Computed values

1. Cd2InLiSe2Te2 in Fmm2, orthorhombic: hybrid DFT (HSE06) formation energy -0.78 eV per atom
2. Au2Cu2In2PdPt in C222, orthorhombic: GAM formation energy -0.26 eV per atom
3. Ag2BaP4 in Fddd, orthorhombic: MS1 (remark: doubtful: it includes the strain energy of another functional's geometry) formation energy -0.31 eV per atom
4. BAs in P63/mmc: RPA@r²SCAN formation energy 0.97 eV per atom
5. LaNbO6Sr2 in C2/m, monoclinic: vdW-DF-cx (remark: doubtful: it includes the strain energy of another functional's geometry) formation energy -3.29 eV per atom
6. In2ZnGeN4 in Pm: DFT (r2SCAN) formation energy -0.10 eV per atom
7. CTaTi in I41md, tetragonal: hybrid DFT (HSE06) formation energy -0.72 eV per atom
8. MgPb3S2Se2 in R3m: DFT (r2SCAN) formation energy -0.86 eV per atom